First-principles data

Crystal	Symmetry	System	Theory	Remark	Defect density threshold for 10% suppression of κ_ph at T = 300 K [cm⁻³]	Defect density threshold for 50% suppression of κ_ph at T = 300 K [cm⁻³]
4H-SiC	P63mc	In on Si's site, 4H polytype, hexagonal (h) Si site, charge -1, no free-carrier scattering, averaged over directions	r2SCAN + T-matrix and Boltzmann transport	this method missed its lab check on dopants that give free carriers; the defect's scattering is probably a little low	1.3e+18	4.8e+19